When the tetragonal Ba4Sr4Ca5 (100) surface (space group I4/m) (14.8 Å thick) is calculated with r²SCAN+D3(BJ), the calculated band gap is 0.0 eV.
We ran MACE-MPA-0 (machine-learned potential) on the marcasite-type nickel diselenide (100) surface (space group Pnnm) (7.3 Å thick) and found that its surface formation energy is 0.7 J m-2.
When the (010) surface of CoFe2Se4 (space group C2/m) (6.9 Å film) is calculated with PBEsol, the work function φ is 4.9 eV.
We ran PBEsol+DMFT on La-site Ca (Ca(La)) in tetragonal LaVNiP2 (space group I-4m2) (substituted fraction x = 1/5) and found that its largest long-lived d-shell local moment in the paramagnetic state is 0.763 μ_B and its maximum instantaneous local moment of a d shell is 1.998 μ_B.
When Hg-site In (InHg) in hexagonal Hg3AsS4Br (space group P6_3mc) (substituted fraction x = 1/12) is calculated with r2SCAN (remark: doubtful), the net μ_spin per cell is 0.111 μ_B and the max. atomic spin moment ms is 0.029 μ_B.
When the orthorhombic Ta3WMo8 (001) surface (space group Immm) (9.5 Å thick) is calculated with PBEsol, the work function φ is 4.1 eV.
When the tetragonal CaIr4Si2 (001) surface (space group P4_2/mnm) (7.6 Å thick) is calculated with r2SCAN, the work function φ is 4.6 eV.
We ran LDA on the tetragonal Ag9Cu (110) surface (space group P4/mmm) (4.1 Å thick) (remark: doubtful) and found that its electronic density of states near the Fermi level (within about 0.2 eV) is 0.257 states/eV per atom.
We ran optB88-vdW on TiMo2NbSe8 (space group Pmm2) (remark: doubtful: it includes the strain energy of another functional's geometry) and found that its formation enthalpy is -0.8 eV atom⁻¹.
We ran HSE06 on tetragonal BaY2Ag3 (space group P4/mmm) and found that its calculated band gap is 0.0 eV.
We ran r2SCAN on the (001) surface of YNi4Sb2 (space group P42/mnm) (10.0 Å film) and found that its work function φ is 4.3 eV.
When the tetragonal Ti2TaNi (110) surface (space group P4/mmm) (4.2 Å thick) is calculated with r2SCAN, the work function φ is 4.2 eV.